Calculated properties

rev-vdW-DF2 predicts that an adlayer of atomic F on Mo/Si-terminated tetragonal MoSi2(110) (1.25 nm² cell) has a work function (8.0 per nm²) of 6.17 eV, a mean Bader charge per adsorbate (8.0 per nm²) of -0.82 e, a work function (15.2 per nm²) of 7.37 eV and a mean Bader charge per adsorbate (15.2 per nm²) of -0.75 e. rev-vdW-DF2 predicts that an adlayer of CO on Co/Si-terminated CoSi(100) (1.17 nm² cell) (remark: a forced packing, past saturation) has a work function (13.7 per nm²) of 5.84 eV, a mean Bader charge per adsorbate (13.7 per nm²) of -0.34 e, a work function (15.4 per nm²) of 5.91 eV and a mean Bader charge per adsorbate (15.4 per nm²) of -0.34 e. rev-vdW-DF2 gives atomic P adlayer on Co/Si-terminated CoSi2(110) (1.21 nm² cell) (remark: the surface itself rearranges) a work function (16.5 per nm²) of 4.82 eV and a mean Bader charge per adsorbate (16.5 per nm²) of -0.20 e. rev-vdW-DF2 predicts that CH2CHCHCH2 adsorbed on Rh(111) (1.01 nm² cell) (remark: at best metastable in rev-vdW-DF2; a forced packing, past saturation) has a work function (5.0 per nm²) of 4.07 eV and a mean Bader charge per adsorbate (5.0 per nm²) of -0.24 e. rev-vdW-DF2 predicts that AlCl adsorbed on Pt(111) (1.29 nm² cell) (remark: may be far too high, as forms that rebuild the surface were set aside) has a work function (9.3 per nm²) of 4.76 eV and a mean Bader charge per adsorbate (9.3 per nm²) of 1.30 e. rev-vdW-DF2 gives CN adsorbed on Cu(111) (0.9 nm² cell) (remark: a forced packing, past saturation) a work function (14.4 per nm²) of 9.51 eV and a mean Bader charge per adsorbate (14.4 per nm²) of -0.38 e. RPBE on rescaled r2SCAN geometries gives a freestanding 3.05 nm (110) film of metallic silver (No. 225) (21 atomic layers) (remark: this method missed its lab check on elements' work functions) a work function of 3.95 eV. DFT (r2SCAN) gives a freestanding 1.78 nm (111) film of iridium (No. 225) (8 atomic layers, with 7.8 F atoms/nm² adsorbed in an ordered layer on the top face) (remark: this method missed its lab check on elements' work functions) a work function (mean of the top and bottom faces) of 6.55 eV.